Cu2ScLa [P4/mmm], in the LaScZn2 lattice
functional: BEEF-vdW
density of states N(E) averaged over approximately E_F ± 0.2 eV: 1.037 states/eV per atom
mean carrier speed at the Fermi energy: 3.302 10⁵ m/s

Sn2NbHfS4Se4 [P-1]
functional: r²SCAN
calculated band gap E_g: 0.00 eV

Ni5Nb [P-62m]
functional: GGA-PBEsol
compression modulus: 233 GPa

TaSi4C4Sn [P3m1]
functional: PET-OMat-S (machine-learned potential)
formation enthalpy: 0.15 eV atom⁻¹

VTaHf [Imma]
functional: PET-MAD-S 1.6 (machine-learned potential)
cell volume per atom: 18.1 Å³/atom

PdCuSr2Cl8 [Fmmm]
functional: r²SCAN
remark: not the ground state; doubtful: two programs disagree under PBEsol
largest local spin magnetic moment μ_spin: 0.577 μB

Mg2Ba3As4 [C2/m], under 1.5 GPa
functional: r²SCAN0
calculated band gap E_g: 1.00 eV

RhNaSSe [R3m]
functional: DD-r²SCANH
calculated minimum direct energy gap: 1.562 eV

ordered Sn0.3Si0.7 [I-4m2], (001)-plane biaxial strain: -0.5%
functional: LDA
cell volume per atom: 23.3 Å³/atom

CGe3 [P-4m2]
functional: PET-OMat-S (machine-learned potential)
G_H: 50.78 GPa
VRH Young's modulus: 128.6 GPa
second-order elastic constant C11: 143.9 GPa
second-order elastic constant C12: 66.52 GPa
second-order elastic constant C13: 66.34 GPa
second-order elastic constant C33: 139.2 GPa

CaSr3S4 [P4/mmm], -1.5% biaxial strain in the (100) plane
functional: GGA-PBEsol
remark: without LO-TO splitting
top zone-centre optical mode: 292 1/cm

Al3ZnZr2 [P6_3/mmc]
functional: r²SCAN
calculated band gap E_g: 0.00 eV

BiScSr2O6 [R-3]
functional: r²SCAN+D3(BJ)-ATM
effective mass of electrons: 0.62 m_e

vanadium ditelluride [P-6m2], (0001)-plane biaxial strain: +2%
functional: LDA
net spin moment: 0.31 μ_B/atom

SrCaICl3 [R3m]
functional: GGA-PBEsol
elastic-constant Debye temperature T_D: 166.3 K

SrZnSeO5 [C2/c], on the lattice of SrZnTeO5
functional: HISS
calculated band gap E_g: 3.04 eV